Simulation summary

| Compound | Space group | System | Method | Remark | Result |
|---|---|---|---|---|---|
| Hf4Co2Ni2Si5Ge3 | Cm | - | hybrid DFT (HSE06) | - | DOS near E_F (about ±0.4 eV) 0.272 states/eV per atom; mixing energy relative to Hf2CoNiSi4 and Hf2CoNiGe4 in the Pm structure 8.081 meV atom⁻¹ |
| RuPt4Pd3 | I4/mmm | - | DFT-PBEsol | - | lowest zone-center optical phonon frequency (negative if imaginary) 85.53 1/cm |
| Nb6Ni7 μ phase | - | - | hybrid DFT (HSE06) | doubtful: it includes the strain energy of another functional's geometry | E_f -0.10 eV atom⁻¹ |
| CaRh2Si2 | I4/mmm | (100) surface, 6.1-Å-thick slab | r2SCAN+SOC | doubtful | DOS near E_F (about ±0.2 eV) 0.523 states/eV per atom |
| Zr6C3O2 | C2/m | - | DFT (LDA) | - | DOS near E_F (about ±0.4 eV) 0.307 states/eV per atom |
| Ga4AlP4As | I-4m2 | (100) surface, 3.9-Å-thick slab | DFT-PBEsol | - | surface energy per unit area 0.69 J m-2 |
| Mg2Pb2S3Se | Pm | Br atom occupying a S lattice site (site 3 of 3), 1/12 substitution | hybrid DFT (HSE06) | - | calculated maximum gap around the Fermi energy 1.162 eV; calculated energy gap between occupied and unoccupied states 0.000 eV |
| HfZr3C4 | R-3m | - | DFT (r2SCAN) | - | DOS near E_F (about ±0.4 eV) 0.137 states/eV per atom |
| Ba8Pt3Pd2 | C2/m | (110) surface, 15.3-Å-thick slab | BEEF-vdW | - | DOS near E_F (about ±0.2 eV) 0.556 states/eV per atom |
| Zr2Ni4ZnAl | P-3m1 | (10-10) surface, 14.1-Å-thick slab | MS-B86bl | doubtful: it includes the strain energy of another functional's geometry | surface energy per unit area 2.38 J m-2 |
| LaY3S6 | P21/m | (010) surface, 6.0-Å-thick slab | hybrid DFT (HSE06) | - | calculated smallest direct gap 3.072 eV |
| Mg5Rh4Pd | P4/mmm | (110) surface, 4.4-Å-thick slab | MS1 | - | DOS near E_F (about ±0.2 eV) 1.209 states/eV per atom |
| LaPSe | Pnma | (110) surface, 10.3-Å-thick slab | HISS+SOC | - | calculated band gap E_g 1.30 eV |
| Sn3Ge4Si5 | Pm | neutral Ge antisite on the Si site (site 3 of 5), 24-atom cell, chemical potentials of the pure elements | TPSS | doubtful: it includes the strain energy of another functional's geometry | formation enthalpy -0.05 eV |
| Nb4ZnSnC2 | P-6m2 | - | r2SCAN+D3(BJ) | - | DOS near E_F (about ±0.2 eV) 0.491 states/eV per atom |
| Ti3C2As | P63/mmc | Si atom occupying a C lattice site, 1/16 substitution | DFT (r2SCAN) | - | DOS near E_F (about ±0.4 eV) 0.412 states/eV per atom |